First-principles data

## Zn₇Rh (Fm-3m)
PET-OMat-S (machine-learned potential) results
longitudinal wave velocity of the polycrystalline aggregate: 4.343 km s⁻¹
polycrystalline transverse sound velocity: 2.067 km s⁻¹
Debye temperature derived from elastic moduli: 284.6 K